| Compound | Space group | System | Functional | Remark | B self-force constant along the softest principal axis [eV/Å²] | Intermediate principal on-site spring constant k_mid of boron [eV/Å²] | Maximum principal value of the onsite force-constant tensor Φii of the boron atom [eV/Å²] |
|---|---|---|---|---|---|---|---|
| zinc-blende gallium(III) arsenide | F-43m | B in an interstitial position (B(i)), q = -1 | DFT-PBEsol | from a small supercell, whose images affect the defect strongly | 10.6 | 14.7 | 15.7 |